Calculated properties

1. Mo<sub>3</sub>CoP<sub>4</sub> (P-6m2): r²SCAN+rVV10 formation energy -0.7 eV/atom
2. VMoSiO<sub>5</sub> (C2/c): hybrid DFT (HSE06) mean altermagnetic splitting in HSE06 0.071 eV
3. Ga<sub>2</sub>ZrO<sub>5</sub> (Cmcm): DFT (r2SCAN) density 5.34 g/cm³, energy above competing phases 98 meV/atom, cohesive energy 5.81 eV/atom
4. Ni2TiSiO6 (R3): r²SCAN+U net magnetic moment 0.0 μB/atom
5. CuGa (P6<sub>3</sub>/mmc): the learned potential PET-MAD, at its own relaxed structure and not DFT's volume in a learned potential, at its own relaxed structure 15.16 Å³ per atom, formation energy in a learned potential, at its own relaxed structures 0.031 eV per atom, energy above rivals in a learned potential, at its own relaxed structures 149 meV per atom
6. Ta<sub>3</sub>Bi<sub>5</sub> (P6/mmm): r²SCAN+rVV10 formation energy 0.3 eV/atom
7. Zn<sub>3</sub>CoTaN<sub>4</sub> (Pm): DFT (r2SCAN) volume 14 Å³/atom
8. NiAlAsSe (P4/nmm): r²SCAN+rVV10 theoretical band gap 0.0 eV